Compound, Symmetry, Case, Method, Remark, Result
KSbSe2, "P2/c, no. 13", -, PET-MAD-S 1.6 (machine-learned potential), without LO-TO splitting, highest-frequency Γ mode without LO–TO splitting 218 cm⁻¹
SnCdO2, "P4/nmm, no. 129", -, rev-vdW-DF2, -, m_e* 0.55 m_0
IrNi3GeSi3, "Pm, no. 6", -, optB88-vdW, -, formation energy from the elements -0.4 eV per atom
Fe2OS, R-3m, on the lattice of Co2OS, GGA-PBEsol, -, mean magnitude of the group velocity on the Fermi surface 1.568 10⁵ m/s; largest single-site spin moment (m_max) 2.942 μB
TiCoCu2, "Pmmm, no. 47", -, MACE-MPA-0 (machine-learned potential), -, bulk modulus B_0 133 GPa
MoN, "P6_3/mmc, no. 194", -, GGA-PBE, -, average DOS within approximately ±0.2 eV of the Fermi level 0.383 states/eV per atom
Ba3RhMn2O9, "R3m, no. 160", -, rSCAN, doubtful: it includes the strain energy of another functional's geometry, formation energy from the elements -2.4 eV per atom
GeSi3C3Sn, "Cm, no. 8", +1% biaxial strain in the (100) plane, PBE+D3(BJ), -, average DOS within approximately ±0.2 eV of the Fermi level 0.097 states/eV per atom